First-principles data

According to HSE06 at r2SCAN's lattice, the C self-interstitial complexed with a substitutional As atom in cubic C in Fd-3m (charge +2, C1 but nearly Cs symmetry, local vibrational mode: the 3rd highest of 3 found about its light atoms, mostly of atoms other than the defect's C) has a wave number within the harmonic approximation of 1469 cm^-1.
At the RPBE on r2SCAN+rVV10 geometries level, one Ca atom on suspended single-layer 1H-WSe2 with one O substituting for Se on the upper side (remark: not checked against measurements; assumes that the spin changes freely) shows a penetration barrier from above, relative to the landing site of 4.49 eV and an out-of-plane diffusion barrier across the sheet from the bottom side, from the landing site of 3.65 eV.
According to r2SCAN+rVV10//rev-vdW-DF2, AlCl3* → AlCl2* + Cl* on Al/Ni-terminated NiAl(110) with 3.2 preadsorbed CH2CHCH2 per nm² (slab cell with a surface area of 0.94 nm²) (remark: the same calculation in rev-vdW-DF2 missed its lab check on clean surfaces' barriers; the surface itself rearranges) has an intrinsic activation energy of the surface step, from the adsorbed reactant of 0.63 eV and a transition-state energy relative to that on the clean surface, both referenced to the gas phase of -0.03 eV.
According to r2SCAN on r2SCAN+rVV10 geometries, the reaction Si-O + H2S → Si-SH + H-O of one molecule with one Si-O bond in P2O5-SiO2 glass with an atomic ratio Si:P of 8:1 (model composition Si32P4O74) (site selected as typical, Si–O distance 1.62 Å, first shell of 4 O for the attacked Si and 2 Si for the leaving O, Si–O–Si = 148°) (remark: not checked against measurements; the glass is a bond-switching model) has a ΔE(free molecule + empty glass → pre-reaction complex) of 1.12 eV.
At the PBEsol ΔSCF on r2SCAN+rVV10 geometries level, an F atom (bonded to C; F-C 1.31 Å; one of 4 alike) of intact adsorbed hexafluorobutadiene on fluorinated monoclinic HfO2(-111), with 18.3 F per nm² (coverage 0.76 per nm²) (remark: its lab check passed, but had no case like this; the surface is metastable, as it has a lower form) shows a F 1s BE (vs. E_vac of the adsorbate-free surface, one-point calibration to experiment) of 694.14 eV.
According to PBEsol, nitrogen diffusion along the CSL heterointerface of Rh(111) and Ta-terminated TaN(0001) in the WC structure (lattices matched 16:13 by surface cells, in-plane rotation 13.9°, TaN lattice strained to fit by 1.5% and 1.5%) (remark: the same calculation in r2SCAN missed its lab check; an idealized interface) has an activation energy for diffusion along [-101] (including any defect formation energy) of 2.13 eV, an activation energy for diffusion along [1-21] (including any defect formation energy) of 2.13 eV, an activation energy in the easiest direction minus the bulk value of 0.74 eV and a difference between grain-boundary and bulk activation energies plus segregation energy (lowest-barrier direction) of -1.37 eV.
According to RPBE//rev-vdW-DF2, the reaction Rh(acac)(cod)* → Rh(cyclo[CH2CH2CHCHCH2CHCHCH])(acac)* + H* on Rh(211) precovered with 7.3 CO per nm² (1.78 nm² cell, acac: acetylacetonate, cod: 1,5-cyclooctadiene) (remark: any barrier to entering the layer is left out) has an apparent activation energy relative to the gas-phase reactant of 4.35 eV.
According to HSE06, C replacing N complexed with Be replacing B in c-BN (charge -1, spin 1/2, about C3v symmetry, nucleus: B with 4 N at 1.53 to 1.58 Å, 4.08 Å from the atom with the most spin, mean of 3 alike) (remark: in a test radical the isotropic part was over 25% off the all-electron value) has a principal ¹¹B hyperfine coupling constant of smallest magnitude of 2.60 MHz, an intermediate-magnitude principal value of the ¹¹B hyperfine tensor of 2.80 MHz, a boron-11 HFC principal value (largest in magnitude) of 5.55 MHz and a core-polarization correction to the ¹¹B Fermi-contact hyperfine coupling of -0.57 MHz.
At the TASK on r2SCAN geometries level, GaP (F-43m) with C replacing 1.56% of the P atoms (3.9×10²⁰ cm⁻³) (periodically repeated neutral dopants, lattice constants fixed at the undoped r2SCAN values, no SOC) (remark: not checked against measurements) shows a distance of the Fermi level below the top of the valence band when as many holes are added to the undoped host's rigid bands of 0.145 eV and a rigid-band DOS at EF of the host at the same p-type carrier concentration of 4e+21 per eV per cm³.
According to HSE06, interstitial H in amorphous In-Ga-Mg oxide (In:Ga:Mg = 1:1:1) (mean over 4 sites with 2 In around the site) (remark: a learned potential made the glass; not checked against measurements; in r2SCAN it would probably ionise first at some sites) has a lowest barrier for a single H hop between metal atoms, charge state -1 of 0.88 eV.
According to DD-r2SCAN, Zn on Ga's site next to interstitial H in β-Ga2O3 in C2/m (in its lowest form at each charge) (remark: the supercell may bias an open shell's anisotropy; not checked against measurements) has a P_min (q = +1, EF at VBM), lowest principal value of the elastic dipole tensor Pij (P > 0 for expansion) of 5.4 eV, an intermediate principal value of the elastic dipole tensor (positive = expansive) for charge state +1, Fermi level at the VBM of 8.3 eV and a highest principal component of the elastic dipole tensor, P_max (charge state +1, Fermi level at the valence band maximum, positive for expansion of the host) of 9.7 eV.
According to rev-vdW-DF2, an ordered monolayer of the amine C18H39N (R-NH2 → RNH2*, R = octadecyl) on bare rutile SnO2(110) (remark: this kind of calculation missed its lab check; sensitive to the slab's thickness; at one density or more, not every molecule is bonded to the surface) has a surface coverage that minimizes the energy per molecule (out of 2.33, 3.11 and 4.66) of 2.33 molecules/nm².
At the binary-encounter-Bethe (BEB) theory on G0W0 levels//ωB97X-D3(BJ) level, gaseous Ir(OMe)3 (name: trimethoxoiridium) (remark: not checked against measurements) shows a k_ion (Maxwellian electrons, kBT = 2 eV) of 9.7e-16 m³/s, a k_ion (Maxwellian electrons, kBT = 3 eV) of 6.1e-15 m³/s, a k_ion (Maxwellian electrons, kBT = 5 eV) of 3.3e-14 m³/s and a k_ion (Maxwellian electrons, kBT = 10 eV) of 1.6e-13 m³/s.
According to PBEsol on HSE06 geometries, a vacancy on the O sublattice complexed with Mg replacing Ti in rutile TiO2 in P4_2/mnm (charge -1, spin 1/2, about C1 symmetry, nucleus: Ti with 6 O at 1.91 to 2.03 Å, 3.53 Å from the atom with the most spin, mean of 2 alike) has a N↑ − N↓ in the atom's Voronoi cell of 0.030 electrons.
At the r2SCAN level, near-interfacial O_i defect in an a-Al2O3/a-In3GaZn2O8 stack (on the amorphous Al2O3 side of interface 1 at 0.3 Å, 3 Al neighbours in the 0 state and 3 Al + 1 In in the -2 state) (remark: one site in one model; the defect moves or rebonds away from this site; the same calculation in HSE06 missed its lab check) shows a Fermi level above the amorphous In3GaZn2O8 VBM at which charge states 0 and -2 have equal formation energy of 0.95 eV.
At the rev-vdW-DF2 level, NiCp(NO) adsorbed on Ni-terminated δ-Ni2Si(100) (axes b < a < c) precovered with 7.6 H per nm² (slab cell with a surface area of 1.05 nm²) (remark: the layer rearranges into a higher form than its reference, and a lower one may exist) shows a q_ads (Bader) of -0.25 e, an adsorption-induced work function shift Δφ of -0.74 eV and an ω_max of the adsorbate (harmonic) of 3128 cm^-1.
At the HISS level, a H interstitial defect in cubic GaP (net spin moment: 1 μB for charge 0, 0 μB for charge -1, metastable defect configuration for charge 0) (remark: one charge is never the lowest (negative U)) shows a mass-weighted lattice relaxation ΔQ between the 0 and -1 charge states of 4.83 amu^½ Å and a maximum atomic displacement between charge states 0 and -1 of 0.53 Å.
According to ωB97X-D3(BJ), the transition state of the gas-phase ligand metathesis of TaH2F3 with SiH4 yielding TaH3F2 and SiH3F (on the singlet surface) has a magnitude of the imaginary vibrational frequency of 220 cm^-1, an internuclear distance R(Ta–Si) of the additional bond between the two reactant fragments of 3.01 Å, a Mayer bond index of the additional Ta–Si bond joining the two reactants of 0.23 and a Hirshfeld charge of the first reactant fragment of 0.00 e.
According to r2SCAN molecular dynamics, the recoil ejection of AlF from the surface of rearranged amorphous Al2O3 with OH, then modified by replacing OH with F (3.6 per nm²) (collective outward surface-normal recoil of 28.56 eV on AlF with its co-shared ligands, 4 Al-O and 1 F-Al substrate bonds, Al 2.39 Å below the highest atom, 1.11 nm² cell, 0 K, one trajectory) (remark: a learned potential made the glass) has a maximum restoring force on AlF of 6.72 eV/Å, a vertical displacement of AlF at maximum force of 2.43 Å, a polar emission angle of AlF on clearing the surface of 19 °, a lateral KE of the ejected AlF as it comes clear of 0.43 eV, an internal (rotational + vibrational) kinetic energy of the ejected AlF as it comes clear of 0.44 eV and a kinetic energy Ek of the slab as the AlF comes free of the surface of 4.82 eV.
At the ωB97M-V/SMD//B3LYP-D4 level, the third transition state in the aqueous cleavage of the Si-O bond of SiF3-OSiH3 (a cluster model of SiO2) by acid hydrolysis with H3O⁺ (6 further explicit waters, etchant at 1 mol/L, associative path; at this point: H transfer) shows a WBI of the Si–O bond to the leaving group of 0.44, a net atomic charge of the silicon centre from intrinsic atomic orbitals of 2.03 e and an intrinsic atomic orbital (IAO) charge of the departing oxygen of -0.89 e.
According to r2SCAN+rVV10, the reaction NH3(g) + CH3* → NH2* + CH4(g) (exchange with a surface group; the molecule's H atom bonds to the surface group's C atom, and the rest of the molecule stays on the surface) at a surface Ga atom on otherwise uncovered (10-10) GaN at a lateral lattice strain of −1.5% (adjacent N-H group, surface supercell of 1.28 nm²) (remark: the saddle covers only a later part of the step) has a transition-state interatomic distance of the H–C bond made in the reaction of 1.32 Å, a transition-state interatomic distance of the N–H bond broken in the reaction of 1.45 Å, a transition-state interatomic distance of the Ga–C bond broken in the reaction of 3.83 Å and a lower bound on the imaginary mode frequency at the first-order saddle point of 1107 cm^-1.
According to HSE06 ΔSCF on r2SCAN+rVV10 geometries, a C atom (in C12H33HfN4; bonded to 3 H and N; C-N 1.46 Å; one of 3 alike) of reacted Hf(NEtMe)4 (turned into C12H33HfN4 (with H from the slab, on O)) on bixbyite-phase In2O3(111) after hydroxylation, with 3.4 OH/nm² in bridging positions (areal coverage of 0.56 per square nanometer) (remark: its lab check passed, but had no case like this; other products may be lower) has a C 1s BE (vs. E_vac of the adsorbate-free surface, one-point calibration to experiment) of 289.99 eV.
According to r2SCAN molecular dynamics, the recoil ejection of WF from the surface of F-modified W(110) (7.1 F nm⁻² added to the bare surface) (outward-normal kick to the whole WF group incl. shared ligands, 10 W-W, 1 W-F and 1 F-W bonds to the surface, W 1.55 Å below the highest atom, 0.85 nm² cell, 0 K, single trajectory at 11.99 eV recoil) has a ΔE_pot(t = 16.02 fs) of 1.34 eV, a ΔE_pot(t = 33.33 fs) of 3.21 eV, a ΔE_pot(t = 51.21 fs) of 4.80 eV, a ΔE_pot(t = 74.23 fs) of 6.23 eV, a ΔE_pot(t = 100.27 fs) of 7.39 eV and a ΔE_pot(t = 134.67 fs) of 8.64 eV.
According to PBEsol on HSE06 geometries, an Ir interstitial defect in beta-Si3N4 (charge -2, spin 1/2, about C3h symmetry, nucleus: Si with 4 N at 1.72 to 1.74 Å, 6.05 Å from the atom with the most spin, mean of 6 alike) (remark: this charge is never the stable one; the isotropic part lacks core polarization) has a ²⁹Si isotropic hyperfine coupling constant of -1.57 MHz and an anisotropic ²⁹Si hyperfine constant b (A∥ = a + 2b) of -0.05 MHz.